## orthorhombic CaZrO₃(001) slab in Pnma, #62, 5.6 Å film
MS1 results
ionization potential: 5.6 eV

## Cd₂HgS₂Se(010) slab in Imm2, #44, 4.2 Å film
r²SCAN+D3(BJ) results
ionization potential: 5.8 eV

## CdSnCl6 in R-3, (11-20) surface, 9.4 Å film
revTPSS results
ionization potential: 7.7 eV

## ordered Cd₀.₄Hg₀.₂Zn₀.₄S(010) slab in Cm, #8, 7.9 Å film
r2SCAN results
ionization potential: 6.2 eV

## Sb₂S₂Te in R-3m, #166, two-dimensional crystal, 3 layers
r²SCAN+D3(BJ) results
ionization potential: 5.9 eV

## TlAt(001) slab in Fm-3m, #225, 3.5 Å film
PBEsol+SOC results
ionization potential: 4.5 eV

## ScBiSe₃(010) slab in P2₁/m, #11, 5.9 Å film
r2SCAN results
ionization potential: 5.1 eV

## YScO₃(10-11) slab in R-3, #148, 18.2 Å film
AM05 results
ionization potential: 4.3 eV